Computed values

Mg3HgS4 (space group Pmn21), Mg vacancy, site 4b at 0.25 0.67 0.0
functional: r2SCAN with HSE06 band edges
remark: further charges may be stable
full width at half maximum of the emission band at 300 K for electron capture at charge -1: 0.47 eV